DFT results

Crystal; Symmetry; Case; Theory; Remark; Result
monoclinic HfO2; P21/c; Sn on Hf's site next to W on Hf's site, charge -1, spin 1/2, about C1 symmetry, nucleus: O with 2 Hf at 2.01 to 2.10 Å and 1 Sn at 2.06 Å, 4.61 Å from the atom with the most spin; PBEsol on HSE06 geometries; "this charge is never the stable one; may be spin-contaminated"; "¹⁷O A_iso 31.3 MHz; anisotropic part b of the ¹⁷O hyperfine interaction (A∥ = a_iso + 2b) 5.16 MHz; oxygen-17 quadrupole coupling constant (QCC) -1.67 MHz; N↑ − N↓ in the atom's Voronoi cell -0.033 electrons"
monoclinic ZrO2; P21/c; Nb on Zr's site next to Sr on Zr's site, charge -2, spin 1/2, about C1 symmetry, nucleus: O with 1 Zr at 1.99 Å, 1 Nb at 2.01 Å and 1 Sr at 2.44 Å, 2.01 Å from the atom with the most spin; PBEsol on HSE06 geometries; -; "¹⁷O A_iso 5.09 MHz; anisotropic part b of the ¹⁷O hyperfine interaction (A∥ = a_iso + 2b) -3.26 MHz; N↑ − N↓ in the atom's Voronoi cell 0.038 electrons"
alpha-aluminum(III) oxide; -; Zr_Al–La_Al center, charge -1, spin 1, about C1 symmetry, nucleus: O with 2 Al at 1.73 to 1.82 Å, 1 Zr at 2.09 Å and 1 La at 2.40 Å, 2.09 Å from the atom with the most spin; PBEsol on HSE06 geometries; -; "¹⁷O A_iso 3.82 MHz; anisotropic part b of the ¹⁷O hyperfine interaction (A∥ = a_iso + 2b) 1.32 MHz; oxygen-17 quadrupole coupling constant (QCC) -1.90 MHz; N↑ − N↓ in the atom's Voronoi cell 0.094 electrons"
HfZrO4; Pc; C on O's site next to Y on Hf's site, polar orthorhombic phase, Hf and Zr in alternate (001) planes, charge 0, spin 1/2, on the O site with 2 Hf and 2 Zr at a mean 2.19 Å, about C1 symmetry, nucleus: O with 2 Zr at 1.99 to 2.15 Å and 1 Y at 2.25 Å, 2.62 Å from the atom with the most spin; HSE; this charge is never the stable one; "¹⁷O A_iso -17.3 MHz; anisotropic part b of the ¹⁷O hyperfine interaction (A∥ = a_iso + 2b) -5.23 MHz; N↑ − N↓ in the atom's Voronoi cell 0.036 electrons; local s-channel spin population (PAW-sphere projection) 0.002 electrons; Np↑ − Np↓ in the atom's PAW sphere 0.024 electrons"